First-principles data

formula; space group; system; theory; result
HfZrCoNi; Amm2; (110) surface, 6.3 Å film; vdW-DF2; vacuum work function 3.7 eV
Cd2Zn2S3Se; R3m, no. 160; In_{Cd} center (site 1 of 2), 1 in 8; GGA-PBEsol; substitution energy 1.0 eV